Calculated properties

crystal & symmetry & system & theory & result \\
\hline
intermetallic Pt$_{2}$Cu$_{3}$Zn$_{3}$ & No. 47 & neutral Cu-site vacancy (next to 2 Cu, 4 Pt and 6 Zn), supercell size: 32 atoms & r2SCAN+SOC & density of states within about 0.4 eV of the Fermi level 0.285 states/eV per atom \\
schreibersite (NiFe$_{2}$P) & - & (1 0 0) surface, slab thickness = 8.9 Å & PBEsol+DMFT & largest lasting moment of a d shell in the paramagnet 2.657 μB; largest instantaneous moment of a d shell 2.815 μB \\
intermetallic Pd$_{4}$Ni & No. 139 & - & MEAM (force field) & shear modulus (Hill average) 55.58 GPa; Young's modulus (Hill average) 152.1 GPa; elastic constant C11 287.6 GPa; elastic constant C12 126.3 GPa; elastic constant C13 168.0 GPa; elastic constant C33 229.8 GPa \\
ZnCdSeTe & No. 9 & - & HSE06 hybrid DFT & volume 28.8 Å³/atom \\
Ni3CuAl4 & Im-3m & neutral O interstitial, 32-atom cell & HSE06 hybrid DFT & density of states within about 0.4 eV of the Fermi level 0.225 states/eV per atom \\
Ti5Rh3 & Im-3m & neutral Rh vacancy, 32-atom cell & r2SCAN+SOC & density of states within about 0.4 eV of the Fermi level 1.038 states/eV per atom \\
aluminium monoxycarbide & No. 122 & (1 1 0) surface, slab thickness = 7.8 Å & HSEsol & calculated smallest direct gap 2.144 eV \\
Sc$_{7}$Ge$_{2}$Te$_{2}$ & No. 44 & neutral Te on the Ge site, supercell size: 33 atoms & r2SCAN+SOC & density of states within about 0.4 eV of the Fermi level 0.885 states/eV per atom \\